First-principles data

Task: estimate the r2SCAN+U+rVV10 result for KCoRhCl6 (C2).
Answer: Curie Weiss temperature -0.86 K

Q: What does r2SCAN give for ScHfCu4 (P4/mmm)?
A: The Curie Weiss temperature is 84 K.

Q: What does r2SCAN+U+rVV10 give for rhombohedral Mg3VI8 (No. 166)?
A: The Curie Weiss temperature is -8.7 K.

Task: estimate the r2SCAN result for γ-manganous sulfide (No. 186).
Answer: Curie Weiss temperature -937 K
Experiment gives it a Curie-Weiss temperature of -938 K (γ).

Task: estimate the r2SCAN result for monoclinic Co3S4 (cobalt(II,III) sulfide) (No. 12).
Answer: Curie Weiss temperature -304 K

Q: What does r2SCAN+U+rVV10 give for triclinic CuFeIBr3 (No. 1)?
A: The Curie Weiss temperature is -63 K.

Q: What does r2SCAN+U give for monoclinic Ti3TaO8 (No. 3)?
A: The Curie Weiss temperature is 2.4 K.

Task: estimate the r2SCAN+rVV10 result for beta-technetium(III) chloride.
Answer: Curie Weiss temperature 489 K

Task: estimate the r2SCAN+U+rVV10 result for monoclinic RbNaCoI4 (No. 11).
Answer: Curie Weiss temperature -10 K

Q: What does r2SCAN give for orthorhombic V3IrPt2 (No. 74)?
A: The Curie Weiss temperature is -397 K.

Task: estimate the r2SCAN+U+rVV10 result for hexagonal CsCoCl3 (cesium trichlorocobaltate(II)) (No. 194).
Answer: Curie Weiss temperature -37 K
In the lab, CsCoCl3 (P63/mmc) shows a Curie-Weiss temperature of -100 K.

Task: estimate the r2SCAN+U result for NaCo2InF8 (Cmmm).
Answer: Curie Weiss temperature -11 K

Q: What does r2SCAN+U give for Li6FeO4 (P42/nmc)?
A: The Curie Weiss temperature is -1.5 K.

Task: estimate the r2SCAN result for NbPt (Pmma).
Answer: Curie Weiss temperature 88 K

Q: What does r2SCAN+U+rVV10 give for monoclinic Rb2WCl6 (No. 12)?
A: The Curie Weiss temperature is -9.7 K.

Q: What does r2SCAN give for trigonal NaGdHgF6 (No. 143)?
A: The Curie Weiss temperature is -1.1 K.